Computed values

formula, system, method, remark, nuclear quadrupole coupling constant C_Q of ⁷¹Ga [MHz]
amorphous InGaZnO4 of low density (5.24 g/cm³), "Ga atom (bonded to 4 O; 3.22 Å from the defect) at an O vacancy holding two H (charge 0; as two H on metals; the missing O was bonded to 2 In and 2 Zn; nearest metals In at 1.9 Å, In at 2.2 Å, Zn at 2.3 Å, Zn at 2.3 Å and Ga at 3.4 Å)", HSE06 on r²SCAN geometries, such values missed their lab check; a learned potential made the glass, 27.0